HSE06-D3(BJ)//r2SCAN+rVV10 gives the reaction Hf* + 4 F* + 3 H(Me2amd)(g) → Hf vacancy + HfF(Me2amd)3(g) + 3 HF(g) (Me2amd = N,N'-dimethylacetamidinate) at a top Hf atom (originally bonded to 6 F; already out on the surface, 6.3 Å from its lattice site) on F-terminated m-HfO$_{2}$($\bar{1}$11) (18.3 F nm⁻²) (in a rebuilt form of the surface, 1.31 nm² cell) (remark: r2SCAN+rVV10 missed its lab check on which materials etch; the surface has many rebuilt forms, and lower ones may exist; the surface is metastable, as it has a lower form) an overall reaction energy per atom removed of 3.59 eV.

LDA predicts that zinc blende ZnS with Mg on 33.3% of the cation sites (stress-free, one quasi-random Zn32Mg16S48 cell) (remark: the same calculation in HSE06 missed its lab check) has a calculated band gap (counting any defect levels) of 2.46 eV.

r²SCAN gives an O atom (bonded to 2 Ga and 1 Zn; 2.91 Å from the defect) at an O vacancy (charge 0; the missing O was bonded to 3 Ga; nearest metals Ga at 1.6 Å, Ga at 1.7 Å, Zn at 3.4 Å, Zn at 3.4 Å and Ga at 3.5 Å) in amorphous ternary oxide containing gallium and zinc in a mole ratio of 2 to 1 (remark: not checked against measurements; a learned potential made the glass; includes a lasting rearrangement of the glass; with the core hole its sign may differ) an initial-state O 1s binding-energy shift (relative to its element's mean in the defect-free film) of 0.00 eV and an initial-state O 1s binding-energy shift (relative to the same atom without the defect) of -0.05 eV.

binary-encounter-Bethe (BEB) theory on G0W0 levels//ωB97X-D3(BJ) gives gaseous LaI2(OH) (name: hydroxodiiodolanthanum) (remark: not checked against measurements) a total electron-impact ionization cross section at 10 eV of 0.413 Å², a total electron-impact ionization cross section at 12 eV of 2.95 Å², a total electron-impact ionization cross section at 15 eV of 6.72 Å², a total electron-impact ionization cross section at 20 eV of 11.2 Å², a total electron-impact ionization cross section at 30 eV of 16.2 Å² and a total electron-impact ionization cross section at 50 eV of 19.2 Å².

r2SCAN on HSE06 geometries gives Al on the La site adjacent to a vacancy on the O sublattice (Al$_{\mathrm{La}}$–V$_{\mathrm{O}}$) in A-La$_{2}$O$_{3}$ (charge +1, spin 1/2, on the O site with 6 La at a mean 2.73 Å, about Cs symmetry, nucleus: La with 7 O at 2.32 to 2.73 Å, 7.43 Å from the atom with the most spin, mean of 2 alike) (remark: the isotropic part lacks core polarization) an isotropic ¹³⁹La hyperfine coupling a of 11.1 MHz and an axial ¹³⁹La hyperfine coupling b (A∥ = a + 2b) of 0.19 MHz.

PBEsol on HSE06 geometries gives Al on the Ge site adjacent to a vacancy on the O sublattice (Al$_{\mathrm{Ge}}$–V$_{\mathrm{O}}$) in hexagonal GeO$_{2}$ (charge 0, spin 1/2, about C1 symmetry, nucleus: O with 2 Ge at 1.73 to 1.77 Å, 1.77 Å from the atom with the most spin) an isotropic ¹⁷O hyperfine coupling a of -104 MHz, an axial ¹⁷O hyperfine coupling b (A∥ = a + 2b) of -12.6 MHz, a quadrupole coupling eQVzz/h of ¹⁷O of -7.79 MHz and a net spin on the atom (in its Voronoi cell) of 0.088 electrons.

r2SCAN-D4/SMD//B3LYP-D4 gives the aqueous cleavage of the Si-O bond of Si(OH)3-OH by OH⁻ with N(CH3)4⁺ (3 further explicit waters, etchant at 1 mol/L, its parts already together, associative path) (remark: this method missed its lab check) a Gibbs energy of the reactant complex relative to the separated reactants (25 °C) of -21.9 kJ/mol, a Gibbs energy of the first transition state relative to the separated reactants (Si-O forms, 25 °C) of 27.2 kJ/mol, a Gibbs energy of the intermediate relative to the separated reactants (adduct, 25 °C) of 7.0 kJ/mol, a Gibbs energy of the second transition state relative to the separated reactants (Si-O breaks, 25 °C) of 29.3 kJ/mol and a Gibbs energy of the product complex relative to the separated reactants (25 °C) of -23.4 kJ/mol.

HSE06 + transition-state theory with r2SCAN prefactors gives H_i in low-density a-InGaZnO$_{4}$ (ρ = 4.75 g/cm³) (168-atom sample no. 2) (remark: a learned potential made the glass; the activation energy is too high, to judge by measurements) a log10 of the defect's diffusivity in cm²/s (charge +1, at 100 °C) of -23.4.

r²SCAN predicts that a Ga atom (bonded to 5 O; 3.68 Å from the defect) at an O vacancy holding two H (charge 0; as two H on metals; the missing O was bonded to 3 Ga; nearest metals Ga at 1.8 Å, Ga at 1.9 Å, Ga at 2.0 Å, Ga at 2.8 Å and Ga at 3.2 Å) in amorphous Ga$_{2}$O$_{3}$ (remark: such values missed their lab check; a learned potential made the glass) has a quadrupole coupling C_Q of ⁷¹Ga of 20.4 MHz and a field-gradient asymmetry η of 0.52.

HSE06 gives Be on C's site next to O on C's site in C in Fd-3m (charge -1, spin 1/2, about Cs symmetry, nucleus: C with 4 C at 1.53 to 1.55 Å, 2.32 Å from the atom with the most spin, mean of 2 alike) a principal ¹³C hyperfine value (smallest in size) of 38.9 MHz, a principal ¹³C hyperfine value (middle in size) of 39.3 MHz, a principal ¹³C hyperfine value (largest in size) of 52.4 MHz and a core-polarization part of the isotropic ¹³C hyperfine coupling of -3.63 MHz.

r2SCAN+rVV10 gives the etch step (*O)3Si(OH) + HF(g) + HF(g) → (*O)3SiF + HF(g) + H2O(g) (HF replacing OH, with a second HF as the proton's relay) on OH-covered SiO$_{2}$ (101) surface (α-cristobalite model) with 4.9 (Si-O)3Si-OH groups per nm² (1.63 nm² cell) (remark: not checked against measurements) a co-adsorption energy of both molecules before reaction (negative if bound) of -1.37 eV.

RPBE gives tin cluster (n = 4) on a bare ZrN(100) substrate (lowest form found, unreacted with the surface) (remark: the same calculation in r2SCAN+rVV10 missed its lab check) a binding energy per atom against isolated adatoms (positive if bound) of -0.10 eV, a binding energy per atom against free atoms (positive if bound) of 2.74 eV and an energy to split into adsorbed clusters of 2 and 2 atoms of -0.21 eV.

rev-vdW-DF2 predicts that the reaction Al(CH3CH(CH2)CH3)(iPr-amd)* → Al(CH3CH(CH2)CH3)* + iPr-amd* on Al/Cu-terminated η2-CuAl(001) (axes b < c < a) (iPr-amd: N,N'-diisopropylacetamidinate) has a Al-N distance in the transition state (breaking bond) of 2.57 Å, a magnitude of the transition state's imaginary frequency (rigid slab) of 63 cm-1, a net Bader charge on the adsorbate in the transition state of -0.39 e and a zero-point correction to the forward barrier of 0.01 eV.

r²SCAN gives C trapped at a vacancy of Si in ZrSi2 in Cmcm (the lowest of the inequivalent Si sites) (remark: not checked against measurements) a log10 of the vacancies per host atom needed to trap half of the C (100 °C) of -22.3, a log10 of the vacancies per host atom needed to trap half of the C (400 °C) of -12.9 and a log10 of the vacancies per host atom needed to trap half of the C (800 °C) of -8.5.

RPBE//rev-vdW-DF2 gives cyclopentadiene dehydrogenation (CpH* → (Cp)* + H*) on Cu(111) (remark: the reactant is unbound in this method, so this means little) an activation barrier from the adsorbed reactant of 0.76 eV.

PBEsol predicts that the band of the W-C stretch of C bonded to O, Ru and W (mixed with the skeletal bend at C bonded to O and W; skeletal bend at W bonded to four C and four Ru; 2 modes per cell) at the reacting site after the step W(CO)5* → W(CO)4* + CO* (earlier: W(CO)6 dissociates at its bond to CO) on clean Ru(0001) surface (1.0 nm² cell) (remark: the product may have lower forms) has a mean length of the stretching bonds of 2.009 Å.